Simulation summary

1. Cu2ZnGaSi2P3S3 (P3_1): r2SCAN shear modulus G 50 GPa, Young's modulus 126 GPa
2. Cs2GeH3 (P3m1): r2SCAN, for the best-conducting or the mean polarisation energy of the first plasmon for the polarisation of highest conductivity or averaged over polarisations 1.46 eV
3. MgCdSb4 (F222), temperature: 600, bands: hse06, doping: 19: Boltzmann transport at a constant relaxation time (r2SCAN's bands fitted to HSE06's, with spin-orbit coupling) Seebeck coefficient at 600 K and a hole concentration of 10¹⁹ cm⁻³ in the constant relaxation time approximation 432 uV/K, hole conductivity effective mass at 600 K and a carrier concentration of 10¹⁹ cm⁻³ 0.68 m_e, p-type complexity factor N_v*K* at 600 K and p = 10¹⁹ cm⁻³ 3.1, p-type PF_max (600 K, τ = 10 fs) 32.6 μW/(cm K²), peak thermoelectric power factor (PF) for holes along the most favourable axis at 600 K with a constant relaxation time of 10 fs 38.2 μW/(cm K²), p-type power factor anisotropy at 600 K (best-axis peak over worst-axis value at the same doping) 1.7
4. Li5Pt2Ge4 (P-3m1), spin-orbit: if heavy: Eliashberg theory (on r2SCAN's linear response, with PBEsol's spin-orbit correction) superconducting transition temperature from isotropic Eliashberg theory 1.2 K, anisotropic Eliashberg T_c (r2SCAN, with any spin-orbit correction) 1.4 K, λ_ep 0.57, r2SCAN logarithmically averaged phonon energy ħω_log, with the spin-orbit coupling correction if any 9.9 meV, Sommerfeld coefficient γ (r2SCAN, SOC-corrected where applicable) 8.53 mJ/(mol K²), clean-limit London penetration depth (r2SCAN, with any spin-orbit correction) 53 nm
5. Mg5Ga6O14 (P-1): r2SCAN shear modulus G 103 GPa, Young's modulus 259 GPa
6. BaLaThTe3 (P3m1): r2SCAN shear modulus G 20 GPa, Young's modulus 54 GPa
7. bismuth disulfide (C2/m): r2SCAN+rVV10 heat of formation -0.37 eV atom⁻¹
8. BeAl2S4 (I-42m), temperature: 300, grain: 20: Boltzmann equation in PET-MAD, on a structure that the potential relaxed and DFT didn't direction-averaged κ_L for 20 nm grains at 300 K from the phonon BTE with an MLIP 5.65 W m⁻¹ K⁻¹
9. Ag2CuO4 (Pc): r2SCAN+U average volume per atom 12.1 Å3/atom
10. Rb3Ca2Mo2O8(AsO4) (C2/c): r2SCAN bulk modulus B 44 GPa
11. chalcopyrite CdSiSb2, start: r²SCAN, carriers: holes: G0W0 from r2SCAN minimum directional hole effective mass (G₀W₀) 0.14 m_e, one-shot GW effective mass of holes in the heaviest direction 0.34 m_e, assured hole DOS mass m_dh from single-shot GW 0.22 m_e, N_v*K* (holes, G_0W_0) 1.0, assured hole Fermi-surface complexity factor N_v*K* at the G₀W₀ level 1.0
12. TiTa3S8 (P-3m1): r2SCAN hyperbolic window width ΔE 0.31 eV, CIELAB chroma 19, CIE L* 70, a* (+ red, − green) -5, CIE b* 18, smallest principal plasma frequency ħω_p 1.53 eV
13. silver thiophosphate (Pmn2_1): MPB, on r2SCAN with the gap of HSE06 shortest wavelength with anomalous dispersion in a waveguide 730 nm
14. Mg2RhSi2 (C2/m): phonons alone in r2SCAN, at 300 K conduction-electron mean free path at 300 K calculated with r2SCAN plus any correction for spin-orbit interaction 9.7 nm, electron-phonon resistivity ρ_e-ph at T = 300 K 21.89 μΩ·cm
15. InPS4 (I-4): r2SCAN, static, by perturbation theory maximum co-polarised NLO coefficient d in the static limit 34.59 pm/V, powder average of the second-order non-linear coefficient d at zero frequency 25.32 pm/V
16. Ti8C7 (Fm-3m): phonons alone in r2SCAN, at 300 K mean free path of conduction electrons at 300 K with the r2SCAN meta-GGA 23.1 nm
17. actinium oxide (C2/m), temperature: 300: r2SCAN κ_ph ∥ c (300 K, BTE, r2SCAN) 1.49 W m⁻¹ K⁻¹
18. lithium oxide(101) surface (I4_1/amd): r2SCAN γ_surf 0.67 J/m^2
19. B3ON2F (Pnma): HSE06 calculated band gap 6.35 eV
20. K2InHf2O2N3 (R-3m): HSE06 average volume per atom 14.1 Å3/atom
21. Na2Cu2SeS (P-6m2): r2SCAN+rVV10 calculated Kane energy E_P of the lowest direct interband transition 1.95 eV
22. Be2PO3N (P2_1/m), temperature: 300: Boltzmann equation in r2SCAN average κ_L at 300 K (BTE, r2SCAN) 47.55 W m⁻¹ K⁻¹, κ_lat along the lowest-conductivity axis (T = 300 K, r²SCAN) 25.7 W m⁻¹ K⁻¹, max/min LTC anisotropy at 300 K (DFT-r2SCAN + BTE) 3.43, average relative linewidth ⟨Γ/ω⟩ at 300 K from the r2SCAN phonon Boltzmann equation 0.80 %, relative coherence contribution to the lattice thermal conductivity at 300 K (BTE, r2SCAN) 1.00 %
23. Sc6Zr2HC6O (Fm-3m), spin-orbit: if heavy: anisotropic Eliashberg theory in r2SCAN anisotropic Eliashberg T_c (r2SCAN, with any spin-orbit correction) 0.0 K
24. Ti2MoZn (Fm-3m): r2SCAN mass density 6.89 g cm⁻³, decomposition energy (negative if stable) 38 meV/atom, cohesive energy per atom 4.28 eV atom⁻¹, DOS at the Fermi level 1.00 per eV per atom
25. bismuth oxytelluride (I4/mmm): r2SCAN+rVV10 heat of formation -1.02 eV atom⁻¹
26. Mg3SeS2 (Cc): r2SCAN largest eigenvalue of κ_lat (r2SCAN, phonon BTE, T = 300 K) 14.74 W m⁻¹ K⁻¹
27. Rb2Ge4O9 (P6_3/m): r2SCAN0 static relative permittivity 7.5
28. MgAs2 (I4122): r2SCAN+rVV10 shear modulus G 20 GPa, Young's modulus 52 GPa
29. potassium dithioferrate (P2_1/c): r2SCAN energy advantage of parallel spin alignment over the best alternative arrangement -564 meV per magnetic atom
30. FeCoB2 (Pmc2_1): PBEsol largest atom-resolved magnetic moment 0.96 Bohr magnetons, magnetization 0.39 T, magnitude of the spin polarization at the Fermi level 69 %, energy advantage of parallel spin alignment over the best alternative arrangement 19 meV per magnetic atom
31. Ba12CoHf10TaO36 (R3m): r2SCAN+rVV10 calculated band gap 2.39 eV
32. Cd2In6Sn2AsP9 (C2): r2SCAN+rVV10 largest eigenvalue of κ_lat (r2SCAN, phonon BTE, T = 300 K) 18.35 W m⁻¹ K⁻¹